Simulation summary

Hf on amorphous Al2O3 by r2SCAN with HSE06 band edges (remark: a learned potential made the glass; doubtful) → EF − Ev at the interface 4.83 eV
monolayer Bi2Se3 on Au(110) by r2SCAN+rVV10 with HSE06 band edges (remark: this method failed a lab check: a barrier's change between two contacts, against spectra) → EF − Ev at the interface 1.71 eV